Gd2ScB6 (P6/mmm)
functional: DFT (PBE)
largest site-resolved magnetic moment: 6.97 Bohr magnetons
saturation magnetisation μ_0M_s: 0.00 T
Fermi-level spin polarization magnitude: 0.0 %
E(lowest non-FM order) − E(FM): -1 meV per magnetic atom